Computed values

interstitial H near SiO₂ on the (0001) and (000-1) faces of 4H-SiC, 2.4 Å into the 4H-SiC from interface 2, the C face, (000-1), of 4H-SiC against SiO2, bonded to 1 C + 1 Si at charge +1, bonded to 1 C at charge -1 by TASK (remark: one site in one model; the same calculation in HSE06 missed its lab check) -> ε(0/-1) − E_VBM, 4H-SiC 1.74 eV